When a Cl atom (bonded to Mo, and to 2 Ru of the surface; one of 2 alike) of intact adsorbed MoOCl4 on clean (110) surface of RuAl (adsorbed at a surface density of 1.00 × 10¹⁴ per cm²) is calculated with PBEsol ΔSCF on r2SCAN+rVV10 geometries (remark: its lab check passed, but had no case like this; at best metastable, as a reacted form is lower), the binding energy of the Cl 2p3/2 photoemission line (zero at the Fermi level, calibrated using one measured line) is 198.99 eV.
We ran HSE06 ΔSCF on r2SCAN+rVV10 geometries on a surface Si atom (bonded to 4 O, and to C of the adsorbate; 1.0 Å below the adsorbate-free surface's top heavy atom) beside intact adsorbed AlMe3 on dried a-SiO2 with strained, exposed Si atoms and 1.4 free OH groups per nm² (adsorbed at a surface density of 0.69 × 10¹⁴ per cm²) (remark: its lab check passed, but had no case like this; one small patch, and a learned potential made the glass; the surface is metastable, as it has a lower form; partly dissociated, with a bond stretched by over 18%; at best metastable, as a reacted form is lower) and found that its Si 2p3/2 BE (vs. E_vac of the adsorbate-free surface, one-point calibration to experiment) is 108.98 eV and its EB(Si 2p3/2) − EB(substrate Si 2p3/2) is 0.13 eV.